Simulation summary

* amorphous SiO<sub>2</sub> with a surface Si-CH<sub>3</sub> density of 4.1 nm⁻², C atom (in C2H4; bonded to 2 H and C, and to C of the surface) of reacted C2H4 (turned into C3H7 (with CH3 from the slab, on Si)), coverage 0.69 per nm²: r²SCAN ΔSCF on r²SCAN+rVV10 geometries (remark: its lab check passed, but had no case like this; one small patch, and a learned potential made the glass; other products may be lower) C 1s core-electron binding energy (CEBE) from the adsorbate-free substrate's vacuum level on a scale anchored to one measured line 289.83 eV